Computed values

1. Ag5PtCl12 (space group No. 2): HSE06 hybrid DFT calculated minimum direct band gap 1.19 eV, calculated E_gap with SO coupling 1.14 eV
2. SbF4 (space group No. 14): HSE06 hybrid DFT calculated minimum direct band gap 4.97 eV, calculated E_gap with SO coupling 4.88 eV, calculated min. direct gap (incl. SOC) 4.97 eV
3. K2LiCdBr5 (space group No. 36): HSE06 hybrid DFT calculated minimum direct band gap 4.20 eV, calculated E_gap with SO coupling 4.06 eV, calculated min. direct gap (incl. SOC) 4.06 eV
4. IrBiP (space group No. 14): HSE06 hybrid DFT calculated minimum direct band gap 0.63 eV, calculated E_gap with SO coupling 0.44 eV, calculated min. direct gap (incl. SOC) 0.51 eV
5. Cs3La2NpS6 (space group No. 12): HSE06 hybrid DFT calculated minimum direct band gap 1.98 eV
6. Rb3LaAs2O6 (space group No. 164): r2SCAN meta-GGA calculated minimum direct band gap 4.24 eV
7. VOF (space group No. 5): HSE06 hybrid DFT calculated minimum direct band gap 2.23 eV
8. K2CuHgF6 (space group No. 87): r2SCAN+U calculated minimum direct band gap 2.54 eV, calculated E_gap with SO coupling 2.50 eV
9. Zr2Te4O11Br2 (space group No. 2): HSE06 hybrid DFT calculated minimum direct band gap 3.77 eV, calculated E_gap with SO coupling 3.57 eV, calculated min. direct gap (incl. SOC) 3.69 eV
10. Ag2FeNpO6 (space group C2/m): HSE06 hybrid DFT calculated minimum direct band gap 2.06 eV, calculated E_gap with SO coupling 1.84 eV
11. Ca2NiCoN2 (space group No. 136): HSE06 hybrid DFT calculated minimum direct band gap 0.84 eV
12. MgSc2O4 (space group No. 227): HSE06 hybrid DFT calculated minimum direct band gap 5.73 eV, calculated E_gap with SO coupling 5.72 eV
13. AsOF (space group Cc): GW (G0W0 from r2SCAN) calculated minimum direct band gap 7.15 eV, quasiparticle renormalization factor Z at the VBM 0.80, QP weight at the CBM 0.83, calculated E_gap with SO coupling 7.05 eV, calculated min. direct gap (incl. SOC) 7.10 eV
14. TaF5 (space group No. 62): HSE06 hybrid DFT calculated minimum direct band gap 8.05 eV, calculated E_gap with SO coupling 8.01 eV, calculated min. direct gap (incl. SOC) 8.01 eV
15. C8H24InPSi2 (space group No. 2): HSE06 hybrid DFT calculated minimum direct band gap 5.05 eV, calculated E_gap with SO coupling 5.02 eV
16. NaRuF6 (space group No. 148): HSE06 hybrid DFT calculated minimum direct band gap 3.82 eV